Simulation summary

| formula | case | functional | average N–In bond length (4 bonds of the defect N, 64-site supercell, single k-point) [Å] |
|---|---|---|---|
| InP | S–N complex (S$_{\mathrm{P}}$–N$_{\mathrm{P}}$), Cs-symmetric defect, net charge +1 | HSE06 at r2SCAN's lattice | 2.255 |